Simulation summary

BiBrCaMg (R3̄m, rhombohedral); DFT-LDA (remark: doubtful: it relaxed to a cell whose proportions differ from the given one's by over 8%); volume 28.4 Å³/atom
FeTa₅ (Cmmm, orthorhombic); r²SCAN; volume 16.6 Å³/atom
CaHf₂O₇Zr (C2, monoclinic); PET-MAD-S 1.6 (machine-learned potential); volume 15.3 Å³/atom
MgLaCuP2 (P3m1), -0.8% biaxial strain in the (11-20) plane; GGA-PBEsol; volume 19.8 Å³/atom
SeSi₂ (Cmcm, orthorhombic), under 2 GPa; DFT-LDA; volume 20.9 Å³/atom
PtCu4 (I4/m); PET-OMat-S (machine-learned potential); volume 12.7 Å³/atom
AgCuIn₂Te₄ (I4̄, tetragonal), under 3 GPa; r²SCAN+SOC; volume 30.4 Å³/atom
Ti2TaAl5 (Pmm2); GGA-PBEsol; volume 15.7 Å³/atom